Crystal & Case & Functional & Mean bismuth–ring nitrogen bond length [Å] & Mean Bi–OH bond distance [Å] & Average Bi–OH₂ bond length [Å] & H-bond count with outer waters (solute as donor) & Number of hydrogen bonds accepted from outer-sphere water molecules \\
\hline
[Bi(CH$_3$N$_5$)(OH)$_2$(H$_2$O)$_3$]⁺(aq) & octahedral, singlet, ligand bound by 1 ring N, protonated at ring N; ligand, in any protonation state: 5-aminotetrazolate & B3LYP-D4/C-PCM with 12 explicit outer waters & 2.463 & 2.191 & 2.682 & 8 & 6 \\